Computed values

Q: What does rVV10 give for a freestanding sheet of ordered Sn₀.₆Ge₀.₄SSe [#8] (1L)?
A: The cleavage energy is 0.38 J m-2.

Task: estimate the PBEsol result for As substituting for In in corundum-type indium oxide (site fraction 1/12).
Answer: ΔE_sub 2.10 eV

Task: estimate the PBEsol result for the (110) surface of Sc4RuAg3 [P4/mmm] (4.6 Å film).
Answer: density of states N(E) averaged over approximately EF ± 0.2 eV 0.935 states/eV per atom

Q: What does PBEsol give for a (1 0 0)-oriented surface of Ag₈Cu [#12] (8.7 Å slab)?
A: The work function φ is 4.48 eV.

Task: estimate the PBEsol+D3(BJ) result for the (010) surface of Ga3NP2 [Imm2] (10.9 Å film).
Answer: ionization energy 5.17 eV

Task: estimate the rMS-RPBEl result for the (010) surface of RhPd5 [Cmmm] (17.4 Å film).
Answer: density of states N(E) averaged over approximately EF ± 0.2 eV 1.917 states/eV per atom

Q: What does HSE06 give for a (0 0 1)-oriented surface of FeZn₂ [#63] (8.4 Å slab) (remark: doubtful: it includes the strain energy of another functional's geometry)?
A: The E_surf is 1.17 J m-2.

Q: What does HSE06 give for Sn substituting for In in Ca₈PtIn₂ [#2] (site fraction 1/6) (remark: doubtful: it includes the strain energy of another functional's geometry)?
A: The ΔE_sub is -0.75 eV.

Task: estimate the N12 result for a slab model of the (100) surface of YIr₂P₂ (about 8 Å thick, orientation given in the ordered crystal's axes, with rhodium in place of the outermost iridium).
Answer: work function φ 3.89 eV

Q: What does PBEsol give for a neutral vacant Cu site in Ag₇Cu [#65] (supercell size: 32 atoms)?
A: The density of states N(E) averaged over approximately EF ± 0.4 eV is 0.254 states/eV per atom.

Q: What does r2SCAN give for a (1 0 0)-oriented surface of Rb₂TiCl₄Br₂ [#139] (7.1 Å slab)?
A: The electron affinity (EA) is 4.82 eV.

Task: estimate the r2SCAN result for Al₁₁InP₂Sb₁₀ [#38].
Answer: mean bond length at the Al site for 4-fold coordination 2.634 Å

Task: estimate the r2SCAN result for a (1 1 0)-oriented surface of Cs₃IrH₆ [#225] (12.7 Å slab).
Answer: electron affinity (EA) 1.01 eV

Q: What does PBEsol give for a neutral vacant C site (site 1 of 2) in Hf₄Ta₂Al₃C₃ [#15] (supercell size: 24 atoms)?
A: The density of states N(E) averaged over approximately EF ± 0.4 eV is 0.469 states/eV per atom.

Q: What does PBEsol give for a (1 1 0)-oriented surface of RuRh₂Co [#123] (7.5 Å slab)?
A: The total magnetic moment per atom is 0.45 μB per atom.

Q: What does PBEsol give for a (1 0 0)-oriented surface of ordered In₀.₈Ga₀.₂Te₀.₈Se₀.₂ [#44] (8.5 Å slab)?
A: The calculated electronic band gap is 0.00 eV.